PdBrCl in R-3m (2 + 2 superlattice) was studied in vdW-DF-cx (remark: doubtful), where its density of electronic states g(E) within roughly 0.4 eV on either side of the Fermi level equals 1.377 states/eV per atom.

Within LDA (VWN), HfZrS2TeSe in P3m1, no. 156 (2/2 superlattice) is found to have a density of electronic states g(E) within roughly 0.4 eV on either side of the Fermi level of 0.189 states/eV per atom.

ZrWSn2S8 in C2/m was studied in MS2, where its density of electronic states g(E) within roughly 0.4 eV on either side of the Fermi level equals 0.374 states/eV per atom.

Within DFT (LDA), ZrVSiGe in Pmm2, no. 25 is found to have a density of electronic states g(E) within roughly 0.4 eV on either side of the Fermi level of 0.794 states/eV per atom.